DFT results

When Ge_Sb in GaSb (6.25% Ge) is calculated with DFT (PBE), the computed gap between the highest occupied and lowest unoccupied levels is 0.000 eV. When Cuᵢ[0] in MgCo₂S₄ (space group Fd3̄m, no. 227) (28-atom cell) is calculated with r2SCAN meta-GGA, the computed gap between the highest occupied and lowest unoccupied levels is 0.000 eV. When Br_Se in Se (space group P3₁21, no. 152) (1 in 27) is calculated with PBEsol+D3(BJ), the computed gap between the highest occupied and lowest unoccupied levels is 0.000 eV. When Hᵢ[0] in Si (space group Ia3̄, no. 206) (32-atom cell) is calculated with r2SCAN meta-GGA, the computed gap between the highest occupied and lowest unoccupied levels is 0.000 eV. We ran DFT (PBE) on Tl_Si (site 2 of 2) in NiSi₃P₄ (space group Fmm2, no. 42) (under +0.75% of biaxial strain in the (110) plane, 1 in 12) and found that its computed gap between the highest occupied and lowest unoccupied levels is 0.000 eV. We ran DFT (PBEsol) on O_N (next to 4 Sc and 2 Y) in Y₂Sc₃N₅ (space group Immm, no. 71) (1 in 15) and found that its computed gap between the highest occupied and lowest unoccupied levels is 0.000 eV. We ran r2SCAN+D3(BJ) on Oᵢ[0] in In₄Sb₃As (space group P4̄3m, no. 215) (32-atom cell) and found that its computed gap between the highest occupied and lowest unoccupied levels is 0.000 eV. We ran r2SCAN meta-GGA on a neutral Ga vacancy (site 1 of 3) in In2Ga3AlN6 (space group P3m1) (36-atom cell) (remark: doubtful: the moment doesn't fit the electron count, so bands are partly filled on this k-mesh) and found that its computed gap between the highest occupied and lowest unoccupied levels is 0.000 eV. When N_O (site 4 of 4) in GeSi₃O₈ (space group P2/m, no. 10) (12.5% N) is calculated with PBE0@PBE, the computed gap between the highest occupied and lowest unoccupied levels is 3.312 eV, the M_tot per cell is 1 Bohr magnetons and the maximum local spin moment is 0.296 Bohr magnetons. We ran r2SCAN+D3(BJ) on Si_Ga (site 5 of 8) in Ga₈Se₅S₃ (space group P3m1, no. 156) (4.17% Si) and found that its computed gap between the highest occupied and lowest unoccupied levels is 0.000 eV. We ran PBEsol0 on V_B[0] (next to 1 As and 3 Sb) in B₂SbAs (space group R3m, no. 160) (32-atom cell) and found that its computed gap between the highest occupied and lowest unoccupied levels is 0.000 eV. We ran DFT-LDA on a neutral Ga vacancy (site 5 of 6) in Ga6Al2P7As (space group P3m1) (48-atom cell) and found that its computed gap between the highest occupied and lowest unoccupied levels is 0.000 eV. We ran PW91 on InGa₄AlSb₆ (space group P3m1, no. 156) and found that its computed gap between the highest occupied and lowest unoccupied levels is 0.000 eV. When N substituting for O (5-fold site) in Na3SbO4 (space group P2/c) (6.25% N) is calculated with PBE+D3, the computed gap between the highest occupied and lowest unoccupied levels is 0.681 eV. We ran HSE06 hybrid DFT on V_S[0] (next to 4 Hg) in Hg₂Zn₃S₂Te₃ (space group Cm, no. 8) (30-atom cell) and found that its computed gap between the highest occupied and lowest unoccupied levels is 0.000 eV. When Ga_Sn (next to 6 Se) in a sheet of Sn₂Se₃S (1 in 12) is calculated with r2SCAN meta-GGA, the computed gap between the highest occupied and lowest unoccupied levels is 0.000 eV.